First-principles data

When TaCl5 adsorbed on a full inhibitor layer of (dimethylamino)trimethylsilane (bound by SiMe3(NMe2) + H* → SiC3H9* + C2H7N; 0.7 per nm²) on methylated amorphous SiO₂ with 2.8 Si-CH₃/nm² and 1.4 OH/nm² (model of SiOCH) (at a gas pressure of 10 Pa, in a 1.45 nm² simulation cell) is calculated with transition-state theory on rev-vdW-DF2//r2SCAN+rVV10 (remark: not checked against measurements; one patch of a glass that a learned potential made; the slab may have a lower form; with estimated vibrations), the log₁₀ of the equilibrium fractional surface coverage of the undissociated molecule at 400 °C, reactions excluded is -10.4.